Calculated properties

With DFT-PBEsol, we obtain for cadmium at the lithium position (Cd_Li) in LiAg3Br4 (I-42m, no. 121) (site fraction 1/4) a substitution energy E_sub of 2.77 eV.
Calculations on niobium at the hafnium position (Nb_Hf) in Cs2Ag2HfSe4 (C222, no. 21) (site fraction 1/4) with DFT (r2SCAN) yield a substitution energy E_sub of 2.36 eV.
With hybrid DFT (HSE06), we obtain for lithium at the gold position (Li_Au) in A15 V3Au (site fraction 1/8) a substitution energy E_sub of 1.60 eV.
With vdW-DF3-opt2, we obtain for cadmium at the gallium position (Cd_Ga) in GaAl3As2Sb2 (P3m1, no. 156) (site fraction 1/4) (remark: doubtful: it includes the strain energy of another functional's geometry) a substitution energy E_sub of 0.52 eV.
Calculations on cadmium at the scandium position (Cd_Sc) (site 2 of 2) in ScInGaN3 (P3m1, no. 156) (site fraction 1/6) with DFT-PBEsol yield a substitution energy E_sub of 5.75 eV.
Calculations on Bi substituting for As (6-fold site) in Zn4As2Se (Cmcm) (1 in 8) with DFT-PBEsol yield a substitution energy E_sub of 1.02 eV.
Calculations on iridium at the lead position (Ir_Pb) (6-fold site) in Pb3O4 (P42/mbc, no. 135) (site fraction 1/12) with hybrid DFT (HSE06) yield a substitution energy E_sub of 0.23 eV.
Calculations on Li substituting for Ru in L12 NbRu3 (Pm-3m) (1 in 24) with hybrid DFT (HSE06) yield a substitution energy E_sub of 0.93 eV.